DFT results

WSTe, Te$_{\mathrm{W}}^{0}$ center (12-fold site) in a sheet, 36-atom cell, from the pure elements; PBEsol (remark: doubtful: the cell isn't fully relaxed); E$_{form}$ 4.98 eV
CaLaY$_{2}$Ru [P4/mmm], Ca$_{\mathrm{La}}^{0}$ center, 30-atom cell, from the pure elements; r²SCAN+SOC (remark: doubtful: it includes the strain energy of another functional's geometry); E$_{form}$ 0.12 eV
Ni2Cu3Al3 [P-62m], neutral C interstitial, 24-atom cell, from the pure elements; SevenNet-0 (machine-learned potential); E$_{form}$ 2.07 eV
MgTl$_{2}$SiTe$_{4}$ [I$\bar{4}$2m], V$_{\mathrm{Si}}^{0}$ center, 32-atom cell, from the pure elements; PBEsol; E$_{form}$ 2.41 eV
RhPt4Al5 [P4/m], neutral N interstitial, 30-atom cell, from the pure elements; SOGGA (remark: doubtful: it includes the strain energy of another functional's geometry); E$_{form}$ 0.95 eV
TaNbW2Co12 [P3m1], neutral Co vacancy (next to 8 Co, 2 Nb, 1 Ta and 1 W), 48-atom cell, from the pure elements; r2SCAN (remark: doubtful: the cells may be in different spin or electronic states, so their differences needn't come from the stated change); E$_{form}$ 0.26 eV
PdAu$_{6}$Sn [P$\bar{6}$m2], Pd$_{\mathrm{Au}}^{0}$ center (site 2 of 2), 24-atom cell, from the pure elements; HSE06 (remark: doubtful: it includes the strain energy of another functional's geometry); E$_{form}$ -0.56 eV
Mn$_{3}$Fe$_{3}$Ge$_{2}$ [P$\bar{6}$m2], B$_{\mathrm{i}}^{0}$ center, 24-atom cell, from the pure elements; r2SCAN; E$_{form}$ 0.19 eV